* hexagonal Zr3FeAl3Ge2 (#189): r2SCAN mean Bader charge (Zr) 1.37 e, mean Bader charge (Fe) -3.16 e, mean Bader charge (Al) 1.19 e, mean Bader charge (Ge) -2.26 e
* monoclinic K2TbDyTe4 (#10): r²SCAN+rVV10 electron mass (along b) 0.41 m_e, electron mass (at 2° from a) 0.42 m_e, electron mass (at 2° from the normal to the ab plane) 0.74 m_e